Hf2AuAl (space group #139)
functional: r2SCAN
mean density of states in a window of roughly ±0.4 eV centred on E_F: 0.775 states/eV per atom

SrCuP (space group #187)
functional: rMS-RPBEl
mean density of states in a window of roughly ±0.4 eV centred on E_F: 0.234 states/eV per atom

ordered HfTa0.5Nb0.5Si (space group #28), 1 + 1 superlattice
functional: TM
mean density of states in a window of roughly ±0.4 eV centred on E_F: 0.531 states/eV per atom

Au2Al (space group #62)
functional: HSE12
mean density of states in a window of roughly ±0.4 eV centred on E_F: 0.171 states/eV per atom

SrPtSnSiGe (space group #99), 2 + 2 superlattice
functional: r2SCAN
mean density of states in a window of roughly ±0.4 eV centred on E_F: 0.270 states/eV per atom

Nb2S (space group P4/nmm)
functional: r2SCAN
mean density of states in a window of roughly ±0.4 eV centred on E_F: 0.545 states/eV per atom

MgZnSi (space group #59), 2 + 2 superlattice
functional: PBEsol
mean density of states in a window of roughly ±0.4 eV centred on E_F: 0.202 states/eV per atom
isotropic shear modulus μ (Hill approximation): 33.23 GPa
Young's modulus (Voigt–Reuss–Hill average): 85.33 GPa
ν_H: 0.284
polycrystalline longitudinal sound velocity: 5.614 km s⁻¹
isotropic aggregate V_S: 3.083 km s⁻¹

ordered Ba0.5Sr0.5NiS3 (space group #187), 1 + 1 superlattice
functional: PBEsol
mean density of states in a window of roughly ±0.4 eV centred on E_F: 0.542 states/eV per atom
highest Γ-point phonon frequency of the simulation cell: 359.9 cm-1

B2 MgLi (space group #221)
functional: r2SCAN
mean density of states in a window of roughly ±0.4 eV centred on E_F: 0.384 states/eV per atom

Pd3Pt3Cu4 (space group #10), 1 + 1 superlattice
functional: HSE06
mean density of states in a window of roughly ±0.4 eV centred on E_F: 0.562 states/eV per atom

Nb2Co3Ge (space group #194)
functional: LDA
mean density of states in a window of roughly ±0.4 eV centred on E_F: 1.202 states/eV per atom

ordered Sc2In0.5Ga0.5S (space group #187), 1 + 1 superlattice
functional: HSE06
mean density of states in a window of roughly ±0.4 eV centred on E_F: 0.409 states/eV per atom